When the Au8Al (100) surface in C2/m, monoclinic (13.2 Å slab) is calculated with DFT-PBEsol, the computed electronic band gap is 0.00 eV.

When the (010) surface of Cu2GeSeTe2 in Imm2 (12.3 Å film) is calculated with DFT-HSE06, the computed electronic band gap is 0.00 eV.

We ran DFT-HSE06 on Ni3Sn4 in R-3m, rhombohedral and found that its computed electronic band gap is 0.00 eV. When Ni3Sn4 (C2/m) is measured, the band gap is 0 eV (metallic, no gap).

We ran DFT-HSE06 on the (110) surface of TaPt in Pmma (9.5 Å film) and found that its computed electronic band gap is 0.00 eV. As measured, bulk TaPt (phase not stated) has a band gap of 0 eV (a metal, no gap).

When the V2MoFe (110) surface in Fm-3m, cubic (8.3 Å slab) is calculated with HISS+SOC, the computed electronic band gap is 0.00 eV.

When the gallium orthoniobate (110) surface in I41md, tetragonal (9.3 Å slab) is calculated with vdW-DF3-opt2, the computed electronic band gap is 2.56 eV.

When a thin (100)-oriented layer of KLiS (t ≈ 13 Å, outermost K atoms replaced with Rb) is calculated with HISS+SOC, the computed electronic band gap is 3.61 eV.

We ran DFT-HSE06 on the Ti5Si (10-10) surface in R32, rhombohedral (5.7 Å slab) and found that its computed electronic band gap is 0.00 eV.